{"compound": "CaAl4", "space_group": "I4/mmm", "method": "GGA-PBEsol", "modulus of rigidity [GPa]": 23, "Young's modulus [GPa]": 61}
{"compound": "chalcopyrite CuAlS₂", "space_group": "I4̄2d, No. 122", "method": "r²SCAN", "electronic part of the relative permittivity at the r²SCAN level": 5.91}
{"compound": "Li2CaSiO4", "space_group": "I-42m", "system": "(100) surface", "method": "r²SCAN", "ionization potential (semilocal DFT) [eV]": 7.92, "electron affinity E_ea calculated with a semilocal XC functional [eV]": 1.71}
{"compound": "clinoenstatite (MgSiO₃)", "space_group": "P2₁/c, No. 14", "system": "nitrogen interstitial (Nᵢ)", "method": "the study of a defect (r2SCAN, against HSE06's band edges)", "defect formation energy at mid-gap under the most favorable growth conditions [eV]": 5.72, "interstitial formation energy at mid-gap (elemental reference) [eV]": 4.69}